| Compound | System | Theory | Remark | Result |
|---|---|---|---|---|
| amorphous HfO₂ layer between (110)-oriented tungsten electrodes with an additional 6.2 oxygen atoms per square nanometre | O atom (bonded to 1 Al at 1.82 Å, 1 Hf at 2.05 Å and 1 W at 2.12 Å; bonded to the added Al; 1.3 Å outside the electrode's outer plane) at Al on W's site (in the electrode's outer plane) in a stack | LAK ΔSCF on r²SCAN geometries | atoms' shifts narrowly missed their lab check; one small model of the interface; the stack has a lower, rebuilt form; the shift's zero is unsure by a few tenths of an eV | ΔBE(O 1s) vs. the defect-free a-HfO₂ average at 3–5.5 Å from the metal -0.72 eV |
| amorphous HfO₂/amorphous Al₂O₃ heterostructure | O atom (bonded to 4 Hf at 2.11 to 2.53 Å; 4.5 Å from the defect's centre; 3.4 Å into the amorphous HfO2 from the other interface) at an O vacancy (charge +2; 4.1 Å into the amorphous HfO2 from the interface) in a stack | PBEsol ΔSCF on HSE06 geometries | atoms' shifts narrowly missed their lab check; one small model of the interface | core-level shift (CLS) of O 1s from its mean binding energy inside the pristine (defect-free) amorphous HfO₂ 0.02 eV; O 1s initial-state shift with respect to the average binding energy in the interior of the amorphous HfO₂ without the defect 0.17 eV; final-state shift ΔEFS(O 1s) vs. the mean line inside a-HfO₂ without the defect -0.15 eV |
| amorphous phase of In-Ga-Zn-O with 2:1:2 cation stoichiometry | O atom (of a hydroxyl; neighbours Ga at 2.10 Å (which has 5 O), Zn at 2.14 Å (5 O), In at 2.19 Å (6 O); H at 0.971 Å; 0.97 Å from the defect) at interstitial H (charge -1; as a hydroxyl; nearest metals Ga at 2.3 Å, Ga at 2.5 Å, Ga at 2.6 Å, Zn at 2.6 Å and In at 2.6 Å) | LAK ΔSCF on r²SCAN geometries | a learned potential made the glass; metals trap two of the electrons, and in HSE06 such forms are almost never as stable as charge +1; includes a lasting rearrangement of the glass; without the cell's charged background, about 0.2 eV higher per unit of positive charge | O 1s core-level shift (CLS) from the mean O binding energy in the pristine film 1.40 eV |
| single-layer WSe₂ with an amorphous HfO₂ overlayer | O atom (bonded to 3 Hf at 1.96 to 2.24 Å; 1.9 Å from the defect's centre; 3.8 Å into the amorphous HfO2 from the interface) at an O vacancy (charge +2; 4.2 Å into the amorphous HfO2 from the interface) in a stack | r²SCAN ΔSCF on HSE06+D3(BJ) geometries | atoms' shifts narrowly missed their lab check; one small model of the interface; atoms move off their sites | core-level shift (CLS) of O 1s from its mean binding energy inside the pristine (defect-free) amorphous HfO₂ 0.42 eV |
| amorphous Ga-Zn mixed oxide with a molar Ga-to-Zn ratio of 1:5 | hydroxyl's O at interstitial H (charge -1; with two electrons trapped on metals) | LAK ΔSCF on r²SCAN geometries | a learned potential made the glass; without the cell's charged background, about 0.2 eV higher per unit of positive charge; some sites may ionize in a larger cell; most sites include a lasting rearrangement of the glass; most sites are probably less stable than at charge +1 | mean O 1s core-level binding-energy shift over 30 sites (relative to the O mean in the defect-free film) 1.22 eV; O 1s core-level binding energy shift relative to the O average in the defect-free film (minimum over 30 sites) 0.53 eV; O 1s core-level binding energy shift relative to the O average in the defect-free film (maximum over 30 sites) 2.09 eV; O 1s core-level shift (CLS) from the mean O 1s binding energy of the defect-free film, averaged over the 5 sites with 1 Ga and 1 Zn nearest neighbours 1.21 eV; O 1s core-level shift (CLS) from the mean O 1s binding energy of the defect-free film, averaged over the 3 sites with 1 Ga and 2 Zn nearest neighbours 1.56 eV; average O 1s chemical shift for oxygen bonded to 3 Zn (20 sites, relative to the mean oxygen binding energy in the defect-free film) 1.23 eV |
| bare InP(110) surface | O atom (in O3Ru; bonded to Ru, and to P of the surface) of reacted RuO4 (split into O3Ru (on In and P) and O (on In and P)), coverage 0.68 × 10¹⁴ cm⁻² | PBEsol ΔSCF on r²SCAN+rVV10 geometries | not checked against measurements; other products may be lower | chemical shift ΔEb of the oxygen 1s binding energy relative to oxygen bonded to ruthenium in RuO₄ vapour -3.20 eV |
| amorphous Al₂O₃/amorphous InGaZnO₄ heterostructure | O atom (bonded to 1 Ga at 1.81 Å, 1 In at 2.06 Å and 1 Zn at 2.08 Å; 4.4 Å from the defect's centre; 4.9 Å into the amorphous InGaZnO4 from the interface) at a Ga vacancy with added 2 H (charge +1; 2.0 Å into the amorphous InGaZnO4 from the interface) in a stack | r²SCAN ΔSCF on HSE06 geometries | atoms' shifts narrowly missed their lab check; one small model of the interface; includes a wider rearrangement of the stack | core-level shift (CLS) of O 1s from its mean binding energy inside the pristine (defect-free) amorphous InGaZnO₄ -0.24 eV |
| TaN(001)/amorphous HfO₂/TaN(001) with an excess of 4.8 O atoms nm⁻² | O atom (bonded to 1 Ta at 1.99 Å and 2 Hf at 2.11 to 2.34 Å; 2.6 Å from the defect's centre; 1.9 Å into the amorphous HfO2 from the electrode's outer plane) at O on N's site (0.9 Å outside the electrode's outer plane) in a stack | LAK ΔSCF on r²SCAN geometries | atoms' shifts narrowly missed their lab check; one small model of the interface; the stack has a lower, rebuilt form; the shift's zero is unsure by a few tenths of an eV | ΔBE(O 1s) vs. the defect-free a-HfO₂ average at 3–5.5 Å from the metal -0.92 eV |
| amorphous In-Ga-Zn oxide (In:Ga:Zn = 5:1:6) | O atom (of a hydroxyl; neighbours Zn at 2.06 Å (which has 4 O), Zn at 2.31 Å (5 O), In at 2.42 Å (6 O); H at 0.971 Å; 0.97 Å from the defect) at an O vacancy holding two H (charge +2; as one H on metal and a hydroxyl; the missing O was bonded to 4 Zn; nearest metals Zn at 1.9 Å, Zn at 1.9 Å, Zn at 2.0 Å, Zn at 2.0 Å and Ga at 3.6 Å) | HSE06 ΔSCF on r²SCAN geometries | a learned potential made the glass; without the cell's charged background, about 0.2 eV higher per unit of positive charge | O 1s core-level shift (CLS) from the mean O binding energy in the pristine film 1.48 eV |
| amorphous In-Ga-Zn oxide (In:Ga:Zn = 2:3:1) | O atom (neighbours Ga at 1.94 Å (which has 5 O), In at 2.12 Å (6 O), Ga at 2.14 Å (5 O), In at 2.25 Å (5 O); 3.74 Å from the defect) at an O vacancy holding one H (charge +1; as H on metal; the missing O was bonded to 1 In and 2 Ga; nearest metals Ga at 1.8 Å, In at 2.2 Å, Ga at 2.5 Å, Ga at 3.4 Å and Ga at 3.8 Å) | HSE06 ΔSCF on r²SCAN geometries | not checked against measurements; a learned potential made the glass; without the cell's charged background, about 0.2 eV higher per unit of positive charge | O 1s core-level shift (CLS) from the mean O binding energy in the pristine film -0.28 eV |
| bare GaAs(110) surface | O atom (bonded to 2 O) of intact adsorbed O3, coverage 0.74 × 10¹⁴ cm⁻² | r²SCAN ΔSCF on r²SCAN+rVV10 geometries | not checked against measurements; at best metastable, as a reacted form is lower; a bond of the surface opens; less sure, as electrons probably drifted into a level that the hole pulls down | oxygen 1s core-level binding-energy shift relative to O bonded to 2 O in gaseous O₃ -8.99 eV; final-state effect on the O 1s binding-energy shift with respect to O bonded to 2 O in gaseous O₃ -4.51 eV |
| HfO₂/SiO₂ on (001) Si₀.₅Ge₀.₅ coherently strained to silicon | O atom (bonded to 2 Si at 1.64 Å with an angle of 151°; 1.6 Å from the defect's centre; at the Si0.5Ge0.5/SiO2 interface at the channel's lower face) at a Si dangling bond (backed by one Ge, one O and one Si) (charge 0; spin moment 1 μB; 0.4 Å into the Si0.5Ge0.5 from the Si0.5Ge0.5/SiO2 interface at the channel's lower face) in a stack | HSE06 ΔSCF | atoms' shifts narrowly missed their lab check; one small model of the interface; the alloy is an ordered stand-in; the mean of any spin-split line | ΔEB(O 1s) relative to the average inside the defect-free amorphous SiO₂ on the upper channel surface -1.38 eV |